We ran PBE+D3(BJ) on ZnSiCS (space group R3m) and found that its me* is 0.32 mₑ.
When a sheet of Mo2SeS3 is calculated with GFN1-xTB (tight binding), the me* is 0.55 mₑ.
When zhangpeishanite (BaFCl) is calculated with PBE+D3, the me* is 0.56 mₑ.
When CaPbSnHfO6 (space group Pmm2) is calculated with GGA-PBE, the me* is 0.61 mₑ.